Calculated properties

formula, space group, case, method, remark, result
BiPO4, P2_1/m, Zr_Bi, HSE06, -, (+/0) CTL above the VBM 3.58 eV; (+/0) CTL below the CBM 1.71 eV; (0/-) CTL above the VBM 4.55 eV; (0/-) CTL below the CBM 0.73 eV
andalusite (Al2SiO5), -, "N_O, 4g site at (0.42, 0.64, 0)", HSE06, -, (2+/+) CTL above the VBM 0.95 eV; (2+/+) CTL below the CBM 5.88 eV; (+/0) CTL above the VBM 1.11 eV; (+/0) CTL below the CBM 5.71 eV; (0/-) CTL above the VBM 2.71 eV; (0/-) CTL below the CBM 4.12 eV
hexagonal diamond Si, P63/mmc, interstitial Si, HSE06, further charges may be stable, (2+/0) CTL above the VBM 0.29 eV; (2+/0) CTL below the CBM 0.69 eV
Sr2GaNbO6, I4/m, H_i, HSE06, -, (+/-) CTL above the VBM 3.94 eV; (+/-) CTL below the CBM 1.02 eV
molybdite (MoO3), -, Cu_i, r²SCAN+rVV10 with HSE06 band edges, further charges may be stable, (3+/2+) CTL above the VBM 0.45 eV; (3+/2+) CTL below the CBM 2.82 eV; (2+/+) CTL above the VBM 1.85 eV; (2+/+) CTL below the CBM 1.42 eV; (+/0) CTL above the VBM 3.16 eV; (+/0) CTL below the CBM 0.12 eV
MgZrIrIn, F-43m, B_In, r²SCAN with HSE06 band edges, -, (0/-) CTL above the VBM 0.92 eV; (0/-) CTL below the CBM 0.19 eV
Sm2O2(CN2), P-3m1, O_N, HSE06, 4f levels left out, (+/-) CTL above the VBM 3.16 eV; (+/-) CTL below the CBM 1.88 eV
Zn5SeS4, I-4m2, F on Se's site, HSE06, -, (+/-) CTL above the VBM 2.26 eV; (+/-) CTL below the CBM 0.79 eV
aktashite (Cu6Hg3As4S12), -, "N_S, on the 9b lattice site at 0.11, 0.34, 0.72", DD-RSH-CAM, -, (0/-) CTL above the VBM 0.70 eV; (0/-) CTL below the CBM 0.81 eV
Ta2Mo2O11, R-3m, "V_O, 18h site at (0.16, 0.84, 0.08)", r²SCAN+rVV10 with HSE06 band edges, further charges may be stable, (2+/+) CTL above the VBM 3.30 eV; (2+/+) CTL below the CBM 0.73 eV
B-Ta2O5, C2/c, V_Ta, HSE06, -, (+/0) CTL above the VBM 0.73 eV; (+/0) CTL below the CBM 3.97 eV; (0/-) CTL above the VBM 1.81 eV; (0/-) CTL below the CBM 2.90 eV; (-/2-) CTL above the VBM 2.27 eV; (-/2-) CTL below the CBM 2.43 eV
AgZnGaTe3, Cm, Li on Zn's site, HSE06, -, (0/-) CTL above the VBM 0.03 eV; (0/-) CTL below the CBM 0.94 eV